Computed values

| formula | case | functional | remark | result |
|---|---|---|---|---|
| amorphous Ni55W45 with one W atom replaced by Ir | mean over sites | RPBE on r2SCAN geometries | not checked against measurements; a learned potential made the glass; only 1 site gave a value; sites were chosen for an easy hop of the host's atom | binding energy to a neighboring W vacancy (positive = attractive) 0.06 eV; vacancy-mediated migration barrier into an adjacent W vacancy 0.67 eV |
| amorphous W2N with one W atom replaced by Au | mean over sites | PBEsol on r2SCAN geometries | not checked against measurements; a learned potential made the glass; sites were chosen for an easy hop of the host's atom | binding energy to a neighboring W vacancy (positive = attractive) 0.11 eV |
| amorphous W2C with one W atom replaced by Mo | mean over sites | PBEsol on r2SCAN geometries | not checked against measurements; a learned potential made the glass; sites were chosen for an easy hop of the host's atom | binding energy to a neighboring W vacancy (positive = attractive) 0.00 eV; vacancy-mediated migration barrier into an adjacent W vacancy 0.72 eV; vacancy-hop activation energy relative to W self-diffusion (migration barrier difference minus binding energy) -0.06 eV |
| amorphous W4N with one W atom replaced by Rh | mean over sites | r2SCAN | not checked against measurements; a learned potential made the glass; some hops differ from the host atom's; sites were chosen for an easy hop of the host's atom | binding energy to a neighboring W vacancy (positive = attractive) 0.10 eV; vacancy-hop activation energy relative to W self-diffusion (migration barrier difference minus binding energy) -0.22 eV |
| Ag on W's site in amorphous W2C | mean over sites | r2SCAN | not checked against measurements; a learned potential made the glass; only 1 site gave a value; sites were chosen for an easy hop of the host's atom | binding energy to a neighboring W vacancy (positive = attractive) -0.71 eV; vacancy-mediated migration barrier into an adjacent W vacancy 0.77 eV; vacancy-hop activation energy relative to W self-diffusion (migration barrier difference minus binding energy) 0.46 eV |
| amorphous WN with one W atom replaced by Au | mean over sites | r2SCAN | not checked against measurements; a learned potential made the glass; some hops differ from the host atom's; only 2 sites gave a value; sites were chosen for an easy hop of the host's atom | binding energy to a neighboring W vacancy (positive = attractive) -0.44 eV |
| amorphous WN with one W atom replaced by Sb | mean over sites | RPBE on r2SCAN geometries | not checked against measurements; a learned potential made the glass; some hops differ from the host atom's; only 1 site gave a value; sites were chosen for an easy hop of the host's atom | binding energy to a neighboring W vacancy (positive = attractive) 0.04 eV; vacancy-hop activation energy relative to W self-diffusion (migration barrier difference minus binding energy) -1.07 eV |
| amorphous WN with one W atom replaced by Nb | mean over sites | RPBE on r2SCAN geometries | not checked against measurements; a learned potential made the glass; sites were chosen for an easy hop of the host's atom | binding energy to a neighboring W vacancy (positive = attractive) -0.12 eV; vacancy-mediated migration barrier into an adjacent W vacancy 0.89 eV; vacancy-hop activation energy relative to W self-diffusion (migration barrier difference minus binding energy) -0.16 eV |